TaPt2SSe5 [Cm] by HSE06+D3(BJ) (remark: doubtful: it includes the strain energy of another functional's geometry) → formation energy -0.51 eV/atom
Hf4AgAu3Cu16 [P-43m] by GAM (remark: doubtful: it includes the strain energy of another functional's geometry) → formation energy -0.11 eV/atom
Pt12Ni3Cu [P4/mmm] by DFT-r2SCAN (remark: doubtful: it includes the strain energy of another functional's geometry) → formation energy -0.09 eV/atom
BaAg4As2 [P42/mnm] by vdW-DF2 (remark: doubtful: it includes the strain energy of another functional's geometry) → formation energy -0.26 eV/atom
Lu3TeSe2H3 [R32] by r2SCAN+rVV10 (remark: doubtful: it includes the strain energy of another functional's geometry) → formation energy -1.45 eV/atom
BaLaSi2 [Cmcm] by DFT-PBEsol → formation energy -0.65 eV/atom
Co3IrPt4Si4 [I-42m] by SOGGA11 → formation energy -0.46 eV/atom
In2Sb4Te9 [Cm], ultrathin sheet, 1 layer by MACE-MPA-0+D3(BJ) (machine-learned potential) → formation energy -0.09 eV/atom
SnGe3PbC5 [R3m] by SG4 (remark: doubtful: it includes the strain energy of another functional's geometry) → formation energy 0.82 eV/atom
Sc3Ir2Cu [P4/mmm] by PET-OMAD-S (machine-learned potential) → formation energy -0.78 eV/atom
Ti4SbN2S [P-6m2] by BLYP (remark: doubtful: it includes the strain energy of another functional's geometry) → formation energy -1.33 eV/atom
In2Au4BiSb [Amm2] by optB88-vdW (remark: doubtful: it includes the strain energy of another functional's geometry) → formation energy -0.04 eV/atom